We ran r2SCAN+rVV10 on CdGe3Se4 (#160) and found that its G-modulus is 15 GPa and its Young's modulus (Y) is 41 GPa.
We ran DFT (r2SCAN) on strontium indium sulfide (SrIn2S4) (#66) and found that its G-modulus is 20 GPa and its Young's modulus (Y) is 52 GPa.
When SnZnO2 (#58) is calculated with DFT (r2SCAN), the G-modulus is 20 GPa and the Young's modulus (Y) is 52 GPa.
We ran r2SCAN+rVV10 on LiBiO4H2 (#12) and found that its G-modulus is 27 GPa and its Young's modulus (Y) is 69 GPa.